{"compound": "ordered Ba4RhAs0.5P0.5", "space_group": "No. 2", "method": "PET-OMat-S (machine-learned potential)", "atomic volume [Å^3/atom]": 48.4}
{"compound": "YRh2B2C", "space_group": "No. 139", "method": "GGA-PBEsol", "atomic volume [Å^3/atom]": 12.0}